Q: What does r2SCAN+rVV10 give for Co2Te (Cmcm) (remark: metallic, and in good metals electrons carry most of the heat)?
A: The Pugh's ratio B/G is 1.35, the longitudinal speed of sound is 3.22 km s⁻¹, the S-wave velocity VS is 1.96 km s⁻¹, the average sound speed v_avg is 2.17 km s⁻¹, the Debye temperature is 247 K and the minimum lattice thermal conductivity is 0.58 W/(m K).

Q: What does r2SCAN give for Ni3Zr2Ge (P6_3/mmc, No. 194)?
A: The colour parameter L* is 80, the colour parameter a* is 0.00, the b* is 3 and the C*ab is 3.

Task: estimate the r2SCAN result for Co2Sr2Ge2N (C2/m, No. 12).
Answer: G 38.7 GPa, E-modulus 96.0 GPa, Poisson's ratio 0.24, mass per unit volume 5.72 g cm⁻³, bulk modulus 59.1 GPa and universal elastic anisotropy index 1.8

Q: What does r2SCAN give for the 119Sn Mössbauer spectrum of TiMoSn (I4/mmm)?
A: The Sn isomer shift relative to CaSnO3 or SnO2 is 1.90 mm/s, the quadrupolar splitting for Sn is 0.19 mm/s, the electric field gradient Vzz at Sn is -2.26 ×10²¹ V/m² and the Sn-site field-gradient asymmetry parameter is 0.00.

Task: estimate the r2SCAN result for NpAuN (P4/nmm, No. 129).
Answer: unscreened free-electron (Drude) plasma energy 2.25 eV, minimum Drude plasma frequency over polarization directions 0.84 eV, lowest plasmon excitation energy 14.55 eV, absorptance averaged over the solar spectrum in the opaque limit 53 %, daylight transmittance of a 10 nm film 33 % and spectral width of the indefinite-permittivity range 0.00 eV

Q: What does r2SCAN give for CuRh3Ca2Ge4 (P-4m2, No. 115)?
A: The G is 24.6 GPa, the E-modulus is 69.0 GPa, the Poisson's ratio is 0.40, the mass per unit volume is 6.92 g cm⁻³, the bulk modulus is 114 GPa and the universal elastic anisotropy index is 0.91.

Q: What does r2SCAN give for CrW4 (I4/m, No. 87)?
A: The W–Cr nearest-neighbor distance is 2.67 Å.

Q: What does r2SCAN give for DyAsS (Pnma, No. 62)?
A: The smallest arsenic–arsenic separation d_min is 2.53 Å and the Dy–S nearest-neighbor distance is 2.79 Å.